DFT results

Au2CuGe3 [P-3m1] by PW91 → density of states within about 0.4 eV of the Fermi level 0.363 states/eV per atom
TiMo2ReS8 [P-6m2], +1.5% shear strain between [11-20] and [1-100] by optB88-vdW (remark: doubtful) → density of states within about 0.4 eV of the Fermi level 0.296 states/eV per atom
HfZrN2 [No. 156] by DFT-PBE (remark: doubtful: the k-mesh, or the interpolation on it, may be too coarse) → density of states within about 0.4 eV of the Fermi level 0.262 states/eV per atom
antiperovskite Mn3GaC, without spin polarization by DFT-PBEsol → density of states within about 0.4 eV of the Fermi level 1.514 states/eV per atom, energy relative to the ferromagnetic start 128.6 meV per Mn atom
FeB-type titanium monosilicide [No. 62] by DFT-PBEsol → density of states within about 0.4 eV of the Fermi level 0.402 states/eV per atom
Mn3SnN [R-3m], +1.5% biaxial strain in the (0001) plane, other dimensions held by LAK → density of states within about 0.4 eV of the Fermi level 0.379 states/eV per atom, largest spin moment on one atom 3.510 μB [measured: unstrained Mn3SnN (T1 tetragonal (c/a > 1)): ordered moment 3.5 μB (for Mn, Mn(III) site, approximate, preliminary data, neutron diffraction)]
Fe5MnO8 [No. 216] by DFT-PBE → density of states within about 0.4 eV of the Fermi level 0.429 states/eV per atom, spin polarisation near the Fermi level -77.10 %, largest spin moment on one atom 3.676 μB
manganese diselenide (MnSe2) [No. 205], spin-polarized, FM by DFT-PBE → density of states within about 0.4 eV of the Fermi level 0.646 states/eV per atom, spin polarisation near the Fermi level -76.48 %, largest spin moment on one atom 1.173 μB [measured: MnSe2 (pyrite, Pa-3): ordered moment 5 μB (for Mn)]